Q: What does HSE06@PBE give for KNbO3 in Pm-3m?
A: The theoretical Eg is 3.44 eV.

Task: estimate the DFT-PBE result for ZrVH₄ in C2/m, #12 (in the ZrTiH₄ lattice).
Answer: theoretical Eg 0.00 eV